DFT results

Compound  System  Method  Remark  Result
Si in place of one Ni atom 3.3 Å below the Ni/Si-terminated NiSi(010) surface  axes b < a < c  RPBE on rescaled rev-vdW-DF2 geometries  the same calculation in rev-vdW-DF2 missed its lab check on pure metals  formation energy of substitutional Si on the Ni site, referenced to solid Si and ferromagnetic solid Ni 2.41 eV; impurity segregation energy, E(this site) − E(same site type 5.0 Å deep) -0.06 eV
As substituting for one Si atom at a depth of 4.5 Å in Mo/Si-terminated tetragonal MoSi₂(110)  -  rev-vdW-DF2  this method missed its lab check on pure metals  substitution energy E_sub with AsH₃ gas minus 3/2 H₂ as the As reservoir and solid Si as the Si reservoir -0.07 eV
single tungsten atom substituted into the titanium lattice 2.2 Å beneath the (0001) face  -  BEEF-vdW on rescaled rev-vdW-DF2 geometries  the same calculation in rev-vdW-DF2 missed its lab check on pure metals; magnetic, but relaxed without spin  substitution energy of W for Ti relative to bulk W and bulk Ti 0.63 eV
single germanium atom substituted into the molybdenum lattice 0.7 Å beneath the (111) face  -  rev-vdW-DF2  this method missed its lab check on pure metals  substitution energy of Ge for Mo relative to bulk Ge and bulk Mo -0.94 eV; impurity segregation energy, E(this site) − E(same site type 5.2 Å deep) -1.36 eV
B_Rh in the outermost atomic layer of Rh(100)  B displaced from the lattice site after relaxation  RPBE on rescaled rev-vdW-DF2 geometries  the same calculation in rev-vdW-DF2 missed its lab check on pure metals  substitution energy E_sub with BH₃ gas minus 3/2 H₂ as the B reservoir and solid Rh as the Rh reservoir -1.02 eV; impurity segregation energy, E(this site) − E(same site type 3.7 Å deep) -1.28 eV
Sn_Ir in the outermost atomic layer of Ir(111)  -  rev-vdW-DF2  this method missed its lab check on pure metals  substitution energy E_sub (Sn from solid α-Sn, Ir to solid Ir) -1.42 eV; impurity segregation energy, E(this site) − E(same site type 4.4 Å deep) -2.20 eV
substitutional S at the Co site 3.8 Å below the Si-terminated CoSi₂(111) surface  -  BEEF-vdW on rescaled rev-vdW-DF2 geometries  the same calculation in rev-vdW-DF2 missed its lab check on pure metals; the thin clean slab is slightly more stable with its upper planes slid  substitution energy with S referenced to gas-phase H₂S minus H₂ and Co to ferromagnetic bulk Co 2.19 eV
substitutional As at the Cu site 3.5 Å below the Al-terminated θ-CuAl₂(001) surface  -  r2SCAN+rVV10 on rescaled rev-vdW-DF2 geometries  the same calculation in rev-vdW-DF2 missed its lab check on pure metals  substitution energy E_sub with AsH₃ gas minus 3/2 H₂ as the As reservoir and solid Cu as the Cu reservoir 1.03 eV
Ge in place of one Si atom 2.8 Å below the Si/Ti-terminated C54-TiSi2(131) surface  axes a < b < c  r2SCAN+rVV10 on rescaled rev-vdW-DF2 geometries  the same calculation in rev-vdW-DF2 missed its lab check on pure metals  substitution energy of Ge for Si relative to bulk Ge and bulk Si 0.33 eV; impurity segregation energy, E(this site) − E(same site type 4.6 Å deep) 0.07 eV
Al_Cu in the outermost atomic layer of Cu(111)  -  RPBE on rescaled rev-vdW-DF2 geometries  the same calculation in rev-vdW-DF2 missed its lab check on pure metals  substitution energy of Al for Cu relative to bulk Al and bulk Cu -0.68 eV; impurity segregation energy, E(this site) − E(same site type 4.1 Å deep) 0.02 eV
Al in place of one Ru atom 4.6 Å below the Ru(10-10) surface  -  BEEF-vdW on rescaled rev-vdW-DF2 geometries  the same calculation in rev-vdW-DF2 missed its lab check on pure metals  substitution energy of Al for Ru relative to bulk Al and bulk Ru -0.68 eV
N_Si defect in the topmost plane of the Si-terminated (101̄2) surface of TaSi₂  N displaced from the lattice site after relaxation  RPBE on rescaled rev-vdW-DF2 geometries  the same calculation in rev-vdW-DF2 missed its lab check on pure metals  substitution energy E_sub with NH₃ gas minus 3/2 H₂ as the N reservoir and solid Si as the Si reservoir 1.45 eV; impurity segregation energy, E(this site) − E(same site type 4.2 Å deep) -1.91 eV